DFT results

Crystal	Symmetry	System	Functional	S (p = 10¹⁹ cm⁻³, T = 900 K, constant τ) [uV/K]	m*_cond (10¹⁹ holes/cm³, 900 K) [m_0]	Fermi surface complexity factor at a hole concentration of 10¹⁹ cm⁻³ and 900 K	p-type power factor maximised over carrier concentration at 900 K for a 10 fs scattering time [μW/(cm K²)]	Peak thermoelectric power factor (PF) for holes along the most favourable axis at 900 K with a constant relaxation time of 10 fs [μW/(cm K²)]	Best-to-worst-axis S²σ ratio at 900 K, at the hole concentration that maximizes the best-axis S²σ
cubic NbTaCu₆Te₈	No. 216	temperature: 900, bands: hse06, doping: 19	Boltzmann transport at a constant relaxation time (r²SCAN's bands fitted to HSE06's, with spin-orbit coupling)	431	0.62	1.9	34.1	34.1	1.0
Bi3SbS6	R-3m	temperature: 900, bands: hse06, doping: 19	Boltzmann transport at a constant relaxation time (r²SCAN's bands fitted to HSE06's, without spin-orbit coupling)	496	2.53	0.5	14.7	18.8	2.8
SnGeTeSe	P21/m	temperature: 900, bands: hse06, doping: 19	Boltzmann transport at a constant relaxation time (r²SCAN's bands fitted to HSE06's, with spin-orbit coupling)	272	0.37	1.9	34.9	52.7	4.0
cubic Sn₃As₄	No. 215	temperature: 900, bands: hse06, doping: 19	Boltzmann transport at a constant relaxation time (r²SCAN's bands fitted to HSE06's, with spin-orbit coupling)	549	0.68	6.5	104.7	104.7	1.0
rhombohedral SnPt₂SiSe₂	No. 146	temperature: 900, bands: hse06, doping: 19	Boltzmann transport at a constant relaxation time (r²SCAN's bands fitted to HSE06's, with spin-orbit coupling)	475	0.51	4.2	52.2	56.0	1.1
TlBiS4	Pcca	temperature: 900, bands: hse06, doping: 19	Boltzmann transport at a constant relaxation time (r²SCAN's bands fitted to HSE06's, with spin-orbit coupling)	272	0.30	1.0	29.1	44.3	7.0
tetragonal Ga₃AgSb₂Te₂	No. 115	temperature: 900, bands: hse06, doping: 19	Boltzmann transport at a constant relaxation time (r²SCAN's bands fitted to HSE06's, with spin-orbit coupling)	325	0.53	1.4	26.5	40.8	32.1